Simulation summary

HSE06 on r2SCAN geometries gives cleavage on the (100) plane of SiO2 (P42/mnm) (rutile-type structure, cut between atomic planes 0.47 Å apart, with O outermost on both sides) (remark: not checked against measurements) a Griffith work of fracture after relaxation in a 1×1 in-plane cell (both fracture surfaces together) of 2.38 J/m2.